Computed values

## NiMn2Cr (110) surface (P4/mmm), film 6.1 angstroms in thickness
PBEsol results
remark: doubtful
density of states within about 0.2 eV of the Fermi level: 0.677 states/eV per atom
spin polarisation near the Fermi level: -20.28 %
largest spin moment on one atom: 3.057 μB

## PdRh5 (101) surface (P4/mmm), film 10.4 angstroms in thickness
HSE12s results
remark: doubtful: it includes the strain energy of another functional's geometry
surface energy: 2.28 J/m²

## Al3AuY3Si2 (P31m), Va_Au^{×}, 54-atom host supercell
TM results
density of states within about 0.4 eV of the Fermi level: 0.424 states/eV per atom

## Al4Co2Sc3 (P-6)
HSE06 results
density of states within about 0.4 eV of the Fermi level: 0.323 states/eV per atom
spin polarisation near the Fermi level: -8.52 %
largest spin moment on one atom: 1.244 μB

## GaNiRuMg (110) surface (F-43m), film 10.5 angstroms in thickness
optB86b-vdW results
remark: doubtful
density of states within about 0.2 eV of the Fermi level: 0.672 states/eV per atom

## Cu4Ni4Pd (001) surface (I4/mmm), film 7.1 angstroms in thickness
r²SCAN+rVV10 results
density of states within about 0.2 eV of the Fermi level: 0.656 states/eV per atom
largest spin moment on one atom: 0.774 μB

## Ti2C (I41/amd), vanadium substitutional on titanium, 1 of 16 replaced
LDA results
remark: doubtful: it includes the strain energy of another functional's geometry
substitution energy: 0.51 eV

## Bi4Sr10O3 (I4/mmm), Bi_Sr^{×} (site 2 of 4), relative to the pure elements, supercell of 34 atoms
SevenNet-0 (machine-learned potential) results
formation energy: 0.95 eV

## Zn6IrCa2 (0001) surface (P-3m1), film 17.9 angstroms in thickness
PBEsol results
density of states within about 0.2 eV of the Fermi level: 0.483 states/eV per atom

## SnZrS4 (Cm), freestanding sheet, 2-layer
r²SCAN+SOC results
ionization energy: 6.88 eV

## SnPd2P (001) surface (Pnma), film 13.6 angstroms in thickness
HSE06 results
calculated band gap: 0.00 eV

## Bi2Sb4S4Te5, freestanding sheet
PBEsol results
ionization energy: 5.16 eV

## AlNi8 (001) surface (I4/mmm), film 3.5 angstroms in thickness
PBEsol results
density of states within about 0.2 eV of the Fermi level: 1.666 states/eV per atom
spin polarisation near the Fermi level: -71.83 %
largest spin moment on one atom: 0.571 μB

## La2Mg5Ca (100) surface (I4/mmm), film 7.4 angstroms in thickness
HSE06 results
remark: doubtful: it includes the strain energy of another functional's geometry
surface energy: 0.72 J/m²

## SnGe2SeTe2 (Cm), (010) surface, 8.3 Å film
PET-OMat-S (machine-learned potential) results
surface energy: 0.20 J/m²

## Sn6Ni4Y (I-42m)
LDA results
density of states within about 0.4 eV of the Fermi level: 0.570 states/eV per atom